We ran DFT (r2SCAN) on NbTa<sub>2</sub>W<sub>3</sub> (space group P2/m, No. 10) and found that its density of states within about 0.2 eV of the Fermi level is 0.760 states/eV per atom, its Drude plasma energy (mean over directions) is 7.418 eV and its resistivity times mean free path, ρλ (mean over directions) is 6.743 10⁻¹⁶ Ω m². We ran hybrid DFT (HSE06) on B11 TiAu (space group P4/nmm) (+1.12% shear strain between [110] and [001]) and found that its density of states within about 0.2 eV of the Fermi level is 0.395 states/eV per atom, its mean Fermi velocity is 5.558 10⁵ m/s, its energy relative to the unstrained cell is 0.614 meV/atom and its shear stress is 1.108 GPa. When CsCl-type LiPd (space group Pm-3m, No. 221) is calculated with MS-B86bl, the density of states within about 0.2 eV of the Fermi level is 0.378 states/eV per atom and the mean Fermi velocity is 7.444 10⁵ m/s. We ran DFT-PBEsol on NiPd<sub>4</sub>Al<sub>5</sub> (space group P4/mmm, No. 123) (on the lattice of NiCu4Al5) and found that its density of states within about 0.2 eV of the Fermi level is 0.317 states/eV per atom. We ran OFR2 on TiTa<sub>2</sub>Nb<sub>3</sub> (space group P4/mmm, No. 123) and found that its density of states within about 0.2 eV of the Fermi level is 1.659 states/eV per atom. When Cr2Mn (space group Cmcm) is calculated with DFT-PBEsol, the density of states within about 0.2 eV of the Fermi level is 1.224 states/eV per atom. We ran PBEsol+SOC on Ti<sub>5</sub>Cr (space group P4/mmm, No. 123) and found that its density of states within about 0.2 eV of the Fermi level is 1.797 states/eV per atom. We ran DFT-PBEsol on La4RuIr (space group Cmmm) and found that its density of states within about 0.2 eV of the Fermi level is 0.676 states/eV per atom, its Drude plasma energy (mean over directions) is 2.679 eV and its resistivity times mean free path, ρλ (mean over directions) is 25.27 10⁻¹⁶ Ω m². When Ti<sub>4</sub>Ta<sub>4</sub>CrMo (space group P-1, No. 2) is calculated with r2SCAN+SOC, the density of states within about 0.2 eV of the Fermi level is 1.155 states/eV per atom. We ran hybrid DFT (HSE06) on BaNi<sub>2</sub>Ga<sub>2</sub> (space group I4/mmm, No. 139) and found that its density of states within about 0.2 eV of the Fermi level is 0.483 states/eV per atom. We ran DFT (r2SCAN) on Al<sub>4</sub>N<sub>2</sub>PSb (space group Pm, No. 6) (+1.5% uniaxial strain along [001], other dimensions held) and found that its density of states within about 0.2 eV of the Fermi level is 0.107 states/eV per atom, its energy relative to the unstrained cell is 1.933 meV/atom and its uniaxial stress, positive in tension is 2.536 GPa. We ran AM05 on Ga<sub>5</sub>Si (space group P-62m, No. 189) (on the lattice of Al5Si) and found that its density of states within about 0.2 eV of the Fermi level is 0.393 states/eV per atom. We ran hybrid DFT (HSE06) on rocksalt tantalum monocarbide (space group Fm-3m, No. 225) (+4.5% uniaxial strain along [110]) and found that its density of states within about 0.2 eV of the Fermi level is 0.259 states/eV per atom, its mean Fermi velocity is 11.43 10⁵ m/s and its uniaxial stress, positive in tension is 22.05 GPa. We ran hybrid DFT (HSE06) on MgHf3N4 (space group Pm-3m) and found that its density of states within about 0.2 eV of the Fermi level is 0.117 states/eV per atom. We ran HSEsol on RhCo2Sn (space group P4/mmm) and found that its density of states within about 0.2 eV of the Fermi level is 0.302 states/eV per atom, its spin polarisation near the Fermi level is -14.06 % and its largest spin moment on one atom is 1.905 μB. We ran hybrid DFT (HSE06) on MgZr4Ag (space group P4/mmm) and found that its density of states within about 0.2 eV of the Fermi level is 0.454 states/eV per atom. We ran DFT (LDA) on NbFePt<sub>2</sub> (space group P4/mmm, No. 123) (on the lattice of NbZnPt2) and found that its density of states within about 0.2 eV of the Fermi level is 0.797 states/eV per atom, its mean Fermi velocity is 2.197 10⁵ m/s, its spin polarisation near the Fermi level is -75.47 % and its largest spin moment on one atom is 1.364 μB. When GeSeS (space group P2/m, No. 10) is calculated with DFT (LDA), the density of states within about 0.2 eV of the Fermi level is 0.155 states/eV per atom, the shear modulus (Hill average) is 23.13 GPa, the Young's modulus (Hill average) is 58.70 GPa and the Poisson's ratio (Hill average) is 0.269. We ran DFT (LDA) on In2SSeTe (space group P21/m) and found that its density of states within about 0.2 eV of the Fermi level is 0.090 states/eV per atom. When Ru<sub>3</sub>Pt<sub>2</sub>Ni (space group P4/mmm, No. 123) (-0.75% biaxial strain in the (100) plane) is calculated with optB86b-vdW, the density of states within about 0.2 eV of the Fermi level is 1.315 states/eV per atom, the energy relative to the unstrained cell is 2.602 meV/atom and the mean in-plane stress, positive in tension is -3.847 GPa. When NbWO<sub>5</sub> (space group Amm2, No. 38) is calculated with DFT-PBEsol, the density of states within about 0.2 eV of the Fermi level is 0.542 states/eV per atom. We ran revTPSS on Mo<sub>3</sub>S<sub>5</sub>Te (space group P3m1, No. 156) and found that its density of states within about 0.2 eV of the Fermi level is 0.357 states/eV per atom. We ran DFT (r2SCAN) on Ta<sub>4</sub>Au (space group I4/m, No. 87) (+2% biaxial strain in the (110) plane, other dimensions held) and found that its density of states within about 0.2 eV of the Fermi level is 0.861 states/eV per atom, its energy relative to the unstrained cell is 19.41 meV/atom and its mean in-plane stress, positive in tension is 8.258 GPa. We ran DFT (LDA) on BaPt<sub>3</sub>Si<sub>2</sub> (space group P6/mmm, No. 191) (on the lattice of BaPt3Ge2) (remark: doubtful) and found that its density of states within about 0.2 eV of the Fermi level is 0.599 states/eV per atom.